We ran r2SCAN meta-GGA on Fe4Co4SiGe3 (space group Pm) (remark: doubtful) and found that its V/N is 12 Å3/atom.
We ran r2SCAN+rVV10 on PbB2F8 (space group P-3m1, #164) and found that its electron effective mass m* is 0.84 m_0.
We ran mTASK on Pb4SnSe2Te3 (space group I4mm, #107) and found that its theoretical Eg is 0.8 eV.
When Hg2MgSTe2 (space group I-4m2) (+1% biaxial strain in the (110) plane) is calculated with DFT (PBEsol), the V/N is 31 Å3/atom.
When AlGaSSe2 (space group P1) is calculated with r2SCAN meta-GGA, the V/N is 27 Å3/atom.
When VSnS2Se2 (space group P-3m1, #164) is calculated with r2SCAN+rVV10, the ΔHf is -0.7 eV per atom.
We ran PET-OMat-S (machine-learned potential) on KAgCl3 (space group R-3c) (started as R-3c) and found that its ΔHf is -1.2 eV per atom.
We ran TM on ZrWSn2S8 (zirconium tungsten tin sulfide) (space group C2/m, #12) and found that its near-Fermi-level density of states (DOS, window half-width ≈ 0.4 eV) is 0.376 states/eV per atom.